Within PBEsol, wurtzite-phase GaN (ε = +3% (biaxial), (0001) film, collective wurtzite-to-wurtzite inversion via the layered-hexagonal geometry) is found to have a c-axis spontaneous polarization, half the polarization change on switching of 123.0 μC/cm2.

Sc-substituted wurtzite AlN (27.1% cation-site substitution) ((0001) thin film, in-plane biaxial strain +1%, one Al₃₅Sc₁₃N₄₈ quasirandom supercell, homogeneous ferroelectric switching along the path through the planar h-BN-like configuration) was studied in LDA, where its c-axis spontaneous polarization, half the polarization change on switching equals 108.2 μC/cm2.

Al₀.₈₃Sc₀.₁₇N (wurtzite, compensated vacancies, cation sites 4.17% vacant, N sites 4.17% vacant) (cell relaxed to zero stress, single Al₃₈Sc₈N₄₆ SQS, all units switched together via the layered hexagonal phase) was studied in r2SCAN+rVV10, where its c-axis spontaneous polarization, half the polarization change on switching equals 103.3 μC/cm2, its average relative displacement of anions and cations on polarization reversal equals 0.985 Å and its effective charge per anion over the polarisation reversal path equals -3.00 e.

Ga-substituted wurtzite Al₀.₆₇Sc₀.₃₃N (16.7% cation-site substitution) ((0001) thin film, in-plane biaxial strain -2%, one Al₂₄Sc₁₆Ga₈N₄₈ quasirandom supercell, homogeneous ferroelectric switching along the path through the planar h-BN-like configuration) was studied in r2SCAN+rVV10, where its c-axis spontaneous polarization, half the polarization change on switching equals 124.7 μC/cm2, its average relative displacement of anions and cations on polarization reversal equals 1.216 Å and its effective charge per anion over the polarisation reversal path equals -2.94 e.